PBEsol predicts that B substituting for C (site 2 of 2) in Pb3C2Ge (P3m1) (12.5% B) has a density of states within about 0.4 eV of the Fermi level of 0.202 states/eV per atom. r²SCAN+D3(BJ) predicts that a 2D form of MoWS2Se2 (Cm, no. 8) (thickness of 5 layers) has a mean distance to the nearest neighbour of 2.442 Å, a height between the outermost atoms of 28.94 Å and a mean spacing of the layers of 6.395 Å. rev-vdW-DF2 gives the (001) surface of ScAlN2 (I41/amd) (4.2 Å film) an electron affinity of 2.8 eV. PET-OMAD-S (machine-learned potential) predicts that the rhenium boride Re2B (I4/mcm, no. 140) has a formation energy of -0.2 eV per atom.